{"formula": "GaO7VY2", "sg": "Cm, No. 8", "case": "-2.25% [010] uniaxial strain", "xc": "SevenNet-l3i5 (machine-learned potential)", "V/N [Å³/atom]": 14.8}